Calculated properties

anti-CdI2-type dititanium oxide, substitutional B impurity at the O site, 1/9 substitution by MACE-MPA-0 (machine-learned potential) -> substitution energy E_sub 4.52 eV
D03 Fe₃Ga (space group Fm3̄m, No. 225), substitutional W impurity at the Fe site (next to 4 Fe and 4 Ga), 1/24 substitution by DFT-PBEsol -> lattice parameter along the a axis 5.696 Å, mean distance between the dopant and its 8 nearest neighbours 2.542 Å, per-atom volume change ΔV/V0 1.585 %